formula & space group & method & remark & energy of mixing from K2S2O5 and Na2S2O5 in the P21/m structure [meV/atom] \\
\hline
K3NaS4O10 & Pm & BLYP & doubtful: it includes the strain energy of another functional's geometry & 7.682 \\
NaKS$_{2}$O$_{5}$ & No. 11 & PBEsol & doubtful: the cell and its end members may not have kept one structure & 18.94 \\